Simulation summary

r2SCAN predicts that HfSnO₄ (I4̄m2) has a square root of the per-axis mean-square displacement (MSD) of Hf at 0 K of 0.027 angstrom, a square root of the per-axis mean-square displacement (MSD) of Sn at 0 K of 0.029 angstrom and a square root of the per-axis mean-square displacement (MSD) of O at 0 K of 0.056 angstrom.

r2SCAN predicts that La₃NiAlS₇ (P6₃) has a square root of the per-axis mean-square displacement (MSD) of La at 0 K of 0.038 angstrom, a square root of the per-axis mean-square displacement (MSD) of Ni at 0 K of 0.048 angstrom, a square root of the per-axis mean-square displacement (MSD) of Al at 0 K of 0.051 angstrom and a square root of the per-axis mean-square displacement (MSD) of S at 0 K of 0.053 angstrom.

r2SCAN+rVV10 predicts that Ca₂SnI₆ (P3̄1m) has a square root of the per-axis mean-square displacement (MSD) of Ca at 0 K of 0.059 angstrom, a square root of the per-axis mean-square displacement (MSD) of Sn at 0 K of 0.048 angstrom and a square root of the per-axis mean-square displacement (MSD) of I at 0 K of 0.049 angstrom.

r2SCAN+U predicts that ZnGaVO₄ (C2/m) has a square root of the per-axis mean-square displacement (MSD) of Zn at 0 K of 0.040 angstrom, a square root of the per-axis mean-square displacement (MSD) of Ga at 0 K of 0.036 angstrom, a square root of the per-axis mean-square displacement (MSD) of V at 0 K of 0.037 angstrom and a square root of the per-axis mean-square displacement (MSD) of O at 0 K of 0.052 angstrom.